wurtzite GaN, lithium dopant on a gallium site adjacent to a phosphorus dopant on a nitrogen site (Li_Ga–P_N), +1 charge state, S = 1/2, symmetry close to C1 | DD-PBE0 on HSE06 geometries (remark: this charge is never the stable one) | summed spin population Σρ(Ga) 0.12 electrons | summed spin population Σρ(Li) 0.02 electrons | summed spin population Σρ(N) 0.40 electrons | summed spin population Σρ(P) 0.45 electrons
rocksalt MgO, gallium dopant on a magnesium site adjacent to a nitrogen dopant on an oxygen site (Ga_Mg–N_O), charge state +1, total spin 1/2, approximate point group C2v | r²SCAN on HSE06 geometries | summed spin population Σρ(Ga) -0.01 electrons | summed spin population Σρ(Mg) 0.05 electrons | summed spin population Σρ(N) 0.76 electrons | summed spin population Σρ(O) 0.20 electrons
monoclinic InGaZnO₄ (P2/m), hafnium dopant on an indium site adjacent to a lithium dopant on a zinc site (Hf_In–Li_Zn), row-ordered Ga/Zn, charge state +1, S = 1/2, In site with 6 O neighbors at an average distance of 2.19 Å, approximately C1 symmetry | r²SCAN on HSE06 geometries | summed spin population Σρ(Ga) -0.02 electrons | summed spin population Σρ(Hf) 0.00 electrons | summed spin population Σρ(In) 0.00 electrons | summed spin population Σρ(Li) 0.00 electrons | summed spin population Σρ(O) 0.99 electrons | summed spin population Σρ(Zn) 0.04 electrons
HfZrO₄ (Pc), gallium dopant on a hafnium site adjacent to an oxygen vacancy (Ga_Hf–V_O), spin-1/2 center of approximate C1 symmetry in the +2 charge state, on the O site bonded to 2 Hf and 1 Zr (mean bond length 2.11 Å), polar o-phase, Hf and Zr ordered on alternate (001) planes | HSE06 | summed spin population Σρ(Ga) -0.01 electrons | summed spin population Σρ(Hf) -0.01 electrons | summed spin population Σρ(O) 1.03 electrons | summed spin population Σρ(Zr) -0.02 electrons
β-Ga2O3 (C2/m), vacancy of O next to a vacancy of O, charge +1, spin 1/2, on the O site with 3 Ga at a mean 1.91 Å and the O site with 3 Ga at a mean 1.87 Å, about C1 symmetry | HSE06 (remark: this charge is never the stable one) | summed spin population Σρ(Ga) 0.69 electrons | summed spin population Σρ(O) 0.31 electrons
baddeleyite (ZrO₂), gallium dopant on a zirconium site adjacent to a gallium dopant on a zirconium site (Ga_Zr–Ga_Zr), -1 charge state, S = 1/2, symmetry close to C1 | DD-PBE0 on HSE06 geometries (remark: this charge is never the stable one) | summed spin population Σρ(Ga) -0.01 electrons | summed spin population Σρ(O) 1.02 electrons | summed spin population Σρ(Zr) -0.01 electrons
zincblende GaP, hafnium dopant on a gallium site (Hf_Ga), charge state -1, S = 1, approximately C_3v symmetry | HSE06 | summed spin population Σρ(Ga) 0.46 electrons | summed spin population Σρ(Hf) 0.94 electrons | summed spin population Σρ(P) 0.60 electrons